Simulation summary

We ran DFT (r2SCAN) on Ba1 Mg4 Pd2 [P42/mnm] and found that its formation energy is -0.5 eV/atom. When Al2 Ti3 [R-3m] is calculated with DFT (r2SCAN), the largest atomic moment is 0.76 μB, the magnetisation is 0.21 T, the size of the spin polarisation at Fermi level is 34 % and the lead of parallel spins over the best other order is 11 meV per magnetic atom. When Al4 O15 Sr6 Y2 [C2] is calculated with hybrid DFT (HSE06), the calculated least direct gap is 5.80 eV and the calculated band gap with spin-orbit coupling is 5.72 eV. When a neutral O vacancy in Ca2Hf7O16 [R-3] is calculated with DFT (r2SCAN), the energy of a vacancy of the most electronegative element is 6.20 eV and the change of the net moment by a vacancy is 0.00 μB. As measured, PbMoO4 (I41/a) has a density of 6.95 g/cm³ (tetragonal 4/m, single crystal). When wulfenite (PbMoO4) [I41/a] is calculated with DFT (r2SCAN), the density is 6.78 g/cm³, the energy above competing phases is -88 meV/atom and the cohesive energy is 5.26 eV/atom. We ran hybrid DFT (HSE06) on As1 Cd1 K1 O4 [Pnma] and found that its calculated least direct gap is 3.76 eV. We ran r2SCAN+rVV10 on Ba1 Ga1 N1 [C2/m] and found that its net magnetic moment is 0.0 μB/atom. When Si2 W1 Zr2 [P4/mbm] is calculated with DFT (r2SCAN), the shear modulus is 117 GPa and the Young's modulus is 289 GPa. When Fe1 Sc2 Si2 [C2/m] is calculated with DFT (PBEsol), the net magnetic moment is 0.0 μB/atom. We ran DFT (r2SCAN) on the (11-2) surface of FeSiB [C2/m] and found that its work function is 4.8 eV. When a Pd substitutional on Ge (Pd_{Ge}) in scheelite HfGeO4 is calculated with the study of a defect (r2SCAN, along one configuration coordinate), the width of the defect's emission band at half its height, at 300 K is 0.68 eV and the defect's Huang-Rhys factor is 15.7. When a (102)-oriented surface of chalcopyrite InGaAs2 is calculated with DFT (r2SCAN), the adsorption energy of whole H2O in r2SCAN is -0.81 eV. We ran DFT (r2SCAN) on Al1 Fe4 [I4/m] and found that its largest atomic moment is 2.69 μB, its magnetisation is 1.95 T, its size of the spin polarisation at Fermi level is 49 % and its lead of parallel spins over the best other order is 177 meV per magnetic atom. When Ni3 Rh1 Si4 [Pm] is calculated with DFT (r2SCAN), the bulk modulus is 189 GPa. When chalcopyrite MgSnAs2 is calculated with DFT (r2SCAN), the energy of the cheapest swap of two unlike atoms is 0.79 eV. Experimentally, Ge1 Te2 (amorphous) has an optical gap of 0.85 eV (film, as-deposited, 100 nm thick, Tauc plot). We ran r2SCAN+rVV10 on Ge1 Te2 [Fdd2] and found that its calculated band gap is 0.8 eV.